Computed values

## α-cristobalite SiO2(101) slab bearing 4.9 single silanols (≡Si-OH) per square nanometer of surface, band of the O-H stretch of OH bonded to Si (one mode per cell) at the reacting site after the step O-H* + SiMe3(OMe) → O-SiMe2(OMe)* + CH4, 1.6 nm² cell
r2SCAN+rVV10 results
remark: not checked against measurements; the product may have lower forms
IR intensity per cell from the dynamic dipole normal to the surface: 2.5 km/mol